Compound & Space group & Case & Method & Remark & Result \\
\hline
Co & P63/mmc & cleavage through a sheet of Si on Co sites in the (0001) plane, 4.78 Si per nm² or 1 per 4 primitive cells of the plane, neutral cell, cut between atomic planes 1.98 Å apart & RPBE on rescaled PBEsol geometries & not checked against measurements & change in work of separation per Si solute atom vs. the undoped crystal, without surface relaxation -0.56 eV; σ$_{max}$ of the rigid traction–separation curve (estimated at the PBEsol peak position) 27.3 GPa; relative change in peak traction with respect to the pure crystal, estimated at the PBEsol peak opening -5.7 % \\
cubic Rh & No. 225 & (111) cleavage through a layer of substitutional Si on Rh sites, Si areal density 4.0 nm⁻², i.e. 1 per 4 in-plane primitive cells, uncharged cell, interlayer spacing 2.19 Å at the cut & r2SCAN & not checked against measurements & change in work of separation per Si solute atom vs. the undoped crystal, without surface relaxation -0.37 eV; critical cleavage stress σ$_{c}$ for rigid separation 33.2 GPa; relative shift of the maximum traction from the pure-crystal value -3.7 % \\